DFT results

Crystal, Case, Theory, Remark, Reacting H–C bond distance at the saddle point [Å], Reacting Ru–N bond distance at the saddle point [Å], Reacting N–H bond distance at the saddle point [Å], "rTS(Ru–C), shortest of 5 reacting contacts [Å]", Longest of 5 reacting Ru–C distances in the TS geometry [Å]
"SiO2 (amorphous, dried, strained exposed Si, 1.4 free OH/nm²)", "reaction [C6H5N]H* + Ru(EtCp)2 → [C6H5N]Ru(EtCp)* + EtCpH (Ru(EtCp)2 = bis(ethylcyclopentadienyl)ruthenium) at a full inhibitor layer of aniline (bound by aniline → C6H6N* + H*; 1.4 per nm²), less one molecule per cell,, A = 1.45 nm² per cell", r2SCAN+rVV10, one patch of a glass that a learned potential made; the slab has a lower form, 1.40, 2.28, 1.30, 2.16, 3.01
bare amorphous HfO2 substrate, "reaction [C6H5N]H* + Ru(EtCp)2 → [C6H5N]Ru(EtCp)* + EtCpH (Ru(EtCp)2 = bis(ethylcyclopentadienyl)ruthenium) at a full inhibitor layer of aniline (bound by aniline → C6H6N* + H*; 1.7 per nm²), A = 1.19 nm² per cell", r2SCAN+rVV10, one patch of a glass that a learned potential made, 1.36, 2.17, 1.41, 2.28, 3.52